Calculated properties

Crystal  Symmetry  System  Functional  Remark  Surface formation energy [J m-2]
Y4Ir2Pd  R-3m  (0001) slab, 15.6 Å slab  PBEsol  -  1.0
ordered Mg0.5Hg0.5S  Cm  (010) slab, 9.4 Å slab  PET-OMAD-S (machine-learned potential)  doubtful: the cell's symmetry or starting geometry may have kept it from a lower structure  0.4
MnPt6Ni5  P2/m  (001) surface, 6.5 Å film  HSE06  doubtful: it includes the strain energy of another functional's geometry  1.4
MnCoNi2  I4/mmm  (100) surface, 5.2 Å film  MEAM (force field)  -  1.9
CoCu4Al5  C2/m  (100) slab, 15.0 Å slab  MS0  doubtful: it includes the strain energy of another functional's geometry  1.8
CaVAs2O8  C2/m  (100) slab, 12.0 Å slab  MACE-MPA-0 (machine-learned potential)  -  0.9
Ge3SSeTe  Cm  (010) surface, 7.9 Å film  rev-vdW-DF2  doubtful: it includes the strain energy of another functional's geometry  0.4
Fe2NiAs  I4/mmm  (100) slab, 5.2 Å slab  PET-OMat-S (machine-learned potential)  -  1.6
Fe7Co  I4/mmm  (100) slab, 5.9 Å slab  MACE-MPA-0 (machine-learned potential)  -  2.5
Nb2O3  R-3  (0001) slab, 9.6 Å slab  PBEsol  -  1.8
MnCu2Zn6  C2/m  (001) slab, 11.3 Å slab  HSE06  not the ground state; doubtful: it includes the strain energy of another functional's geometry  1.1
CsRbPdS2  Imm2  (010) surface, 11.0 Å film  HSE03  doubtful: it includes the strain energy of another functional's geometry  0.5
Mo6Ag  Fmmm  (001) slab, 15.8 Å slab  PBEsol  -  3.3
Nb2V2C3  C2/m  (001) slab, 10.0 Å slab  SOGGA  doubtful: it includes the strain energy of another functional's geometry  2.6
SrNiAl2  R3m  (11-20) surface, 10.5 Å film  r2SCAN+rVV10  -  1.2
CsRbAuP  Ama2  (010) slab, 7.6 Å slab  PBEsol  -  0.4
In8Sn  I4/mmm  (110) slab, 20.4 Å slab  LDA  doubtful: it includes the strain energy of another functional's geometry  0.6
WAg  Cmme  (100) slab, 6.3 Å slab  r²SCAN  -  2.0
LaPbSbO6  P312  (11-20) slab, 10.9 Å slab  r²SCAN  -  1.2
PdNi4  C2/m  (100) slab, 7.2 Å slab  r²SCAN  doubtful: it includes the strain energy of another functional's geometry  2.1
NiV2Se4  C2/m  (010) slab, 6.7 Å slab  HSE06  doubtful: it includes the strain energy of another functional's geometry  0.6
Ru5Co  R32  (10-10) slab, 4.0 Å slab  r²SCAN  -  3.1
Lu2ZrO5  Cmcm  (001) slab, 5.4 Å slab  HSE06  -  1.5
Ga5AlP4As2  Cm  (010) surface, 17.5 Å film  PBEsol  -  0.8
MgZrTiO5  C2/m  (001) slab, 10.2 Å slab  LAK  doubtful: it includes the strain energy of another functional's geometry  1.6
layered antiperovskite Na4OI2  -  (100) slab, 9.3 Å slab  MS-PBEl  doubtful: it includes the strain energy of another functional's geometry  0.2
Cs3AuGe4  Pmmn  (100) slab, 14.2 Å slab  SevenNet-0 (machine-learned potential)  -  0.1
Ta2RuAl3  P63/mmc  (10-10) slab, 13.3 Å slab  SevenNet-0 (machine-learned potential)  -  1.7
SrMgSn  Pnma  (100) slab, 16.2 Å slab  r2SCAN+rVV10  doubtful: it includes the strain energy of another functional's geometry  1.1
TlCdInBr6  P312  (11-20) slab, 14.0 Å slab  PET-OMAD-S (machine-learned potential)  -  0.1
Ga5P2AsSb2  Imm2  (100) surface, 8.1 Å film  HSE06  -  0.6
Y2SSe2  Immm  (010) slab, 5.6 Å slab  HSE06  -  0.4